We ran DFT (PBEsol) on the (10-10) facet of ZrV₂N₃ (space group P-3m1) (thickness t = 10.5 Å) and found that its N(E) within ~0.2 eV of EF is 0.605 states/eV per atom.
We ran rev-vdW-DF2 on HfSeTe (space group P3m1) and found that its N(E) within ~0.2 eV of EF is 0.147 states/eV per atom.
When MgAl₄ (space group P-1) is calculated with PBE+D2, the N(E) within ~0.2 eV of EF is 0.379 states/eV per atom.
We ran DFT-LDA on the (110) surface of Heusler Ru2TiSn (space group Fm-3m) (4.4 Å film) (remark: doubtful) and found that its N(E) within ~0.2 eV of EF is 0.901 states/eV per atom.
When the (11-20) surface of CoFe (space group P-6m2) (4.8 Å film) is calculated with DFT (PBEsol), the N(E) within ~0.2 eV of EF is 1.092 states/eV per atom and the spin polarization P close to the Fermi level is -60.79 %.
When the (110) facet of HfTi₂N₃ (space group I4/mmm) (thickness t = 6.5 Å) is calculated with DFT (PBEsol), the N(E) within ~0.2 eV of EF is 0.355 states/eV per atom.
We ran DFT (PBEsol) on the (10-10) facet of Mg₂PtSi (space group P6₃/mmc) (thickness t = 7.4 Å) (remark: doubtful: the k-mesh, or the interpolation on it, may be too coarse) and found that its N(E) within ~0.2 eV of EF is 0.456 states/eV per atom.
We ran DFT (PBEsol) on MgCu₂SnSe₄ (space group C2/m) and found that its N(E) within ~0.2 eV of EF is 0.410 states/eV per atom.
When the (11-20) facet of MoIr (space group P-6m2) (thickness t = 8.3 Å) is calculated with DFT (PBEsol), the N(E) within ~0.2 eV of EF is 1.100 states/eV per atom.
When the (100) surface of Cr2AsSb (space group Pmn21) (7.3 Å film) is calculated with DFT (PBEsol), the N(E) within ~0.2 eV of EF is 0.730 states/eV per atom, the spin polarization P close to the Fermi level is 37.33 % and the maximum local spin moment is 3.053 Bohr magnetons.
When a 2D sheet of titanium disulphide (TiS₂) (space group P-3m1) (3-layer) is calculated with DFT (PBE) (remark: doubtful), the N(E) within ~0.2 eV of EF is 0.146 states/eV per atom.
When the (100) surface of YAg2 (space group I4/mmm) (7.3 Å film) is calculated with DFT-LDA, the N(E) within ~0.2 eV of EF is 0.656 states/eV per atom.
When the (010) facet of NbMn (space group Cmmm) (thickness t = 8.9 Å) is calculated with DFT-LDA, the N(E) within ~0.2 eV of EF is 1.161 states/eV per atom, the spin polarization P close to the Fermi level is -3.06 % and the maximum local spin moment is 1.296 Bohr magnetons.
When the (110) facet of Heusler VMn₂Al (space group Fm-3m) (thickness t = 6.1 Å) is calculated with DFT (PBEsol) (remark: doubtful), the N(E) within ~0.2 eV of EF is 0.953 states/eV per atom, the spin polarization P close to the Fermi level is -22.45 % and the maximum local spin moment is 2.340 Bohr magnetons.
When the (100) facet of HfNi₂GaAs (space group I4mm) (thickness t = 7.6 Å) is calculated with DFT (PBEsol), the N(E) within ~0.2 eV of EF is 0.691 states/eV per atom.
We ran DFT (PBE) on ZrTiN₂ (space group R-3m) and found that its N(E) within ~0.2 eV of EF is 0.410 states/eV per atom.
We ran DFT (r2SCAN) on the (100) facet of Hf₃TiNb₂N₆ (space group C2/m) (thickness t = 13.4 Å) and found that its N(E) within ~0.2 eV of EF is 0.332 states/eV per atom.
When the (11-20) surface of CuInO2 (space group P3m1) (5.1 Å film) is calculated with r2SCAN+SOC, the N(E) within ~0.2 eV of EF is 0.511 states/eV per atom.
When a 2D sheet of ZrSnS₂Se₂ (space group Cm) (1-layer slab) is calculated with PBE+D3(BJ), the N(E) within ~0.2 eV of EF is 0.145 states/eV per atom.
When the (010) facet of PtNiSi₂ (space group Pmc2₁) (thickness t = 5.9 Å) is calculated with DFT (PBEsol), the N(E) within ~0.2 eV of EF is 0.635 states/eV per atom.
We ran RPBE on the (010) facet of CoNiGe₂ (space group Pmn2₁) (thickness t = 5.3 Å) and found that its N(E) within ~0.2 eV of EF is 1.056 states/eV per atom.
When the (100) facet of NbAsP (space group C2/m) (thickness t = 4.0 Å) is calculated with DFT (PBEsol), the N(E) within ~0.2 eV of EF is 0.558 states/eV per atom.
When the (111) facet of L12 MnNi₃ (space group Pm-3m) (thickness t = 8.2 Å) is calculated with DFT (PBE), the N(E) within ~0.2 eV of EF is 1.062 states/eV per atom, the spin polarization P close to the Fermi level is -28.59 % and the maximum local spin moment is 3.646 Bohr magnetons.
When the (001) surface of NbWTi2O8 (space group Immm) (3.4 Å film) is calculated with DFT (r2SCAN), the N(E) within ~0.2 eV of EF is 0.506 states/eV per atom.
When a thin film exposing the (10-10) face of NiCu₂Al₃ (~7 Å slab cut parallel to {211} of the cubic parent structure, with Sn occupying the outermost Al sites) is calculated with DFT (PBE), the N(E) within ~0.2 eV of EF is 0.307 states/eV per atom.
When the (110) facet of Ti₂GaAl (space group P4/mmm) (thickness t = 4.0 Å) is calculated with DFT (PBEsol), the N(E) within ~0.2 eV of EF is 2.130 states/eV per atom.
We ran rSCAN on 4H-copper and found that its N(E) within ~0.2 eV of EF is 0.297 states/eV per atom and its mean magnitude of the group velocity on the Fermi surface is 10.30 10⁵ m/s.
We ran DFT-LDA on Ni₃Sn₂Bi₂ (space group C2/m) and found that its N(E) within ~0.2 eV of EF is 0.458 states/eV per atom.
We ran vdW-DF-cx on the (010) facet of V₂TaMoC₄ (space group C2/m) (thickness t = 4.5 Å) and found that its N(E) within ~0.2 eV of EF is 0.682 states/eV per atom.
When the (010) facet of PtPdGeSi (space group Pmc2₁) (thickness t = 6.2 Å) is calculated with vdW-DF-cx, the N(E) within ~0.2 eV of EF is 0.507 states/eV per atom.
When the (110) facet of B2 TaMo (thickness t = 13.6 Å) is calculated with DFT (PBE), the N(E) within ~0.2 eV of EF is 0.775 states/eV per atom.
When Hf₂CN (space group P-3m1) is calculated with DFT (r2SCAN), the N(E) within ~0.2 eV of EF is 0.263 states/eV per atom and the mean magnitude of the group velocity on the Fermi surface is 5.975 10⁵ m/s.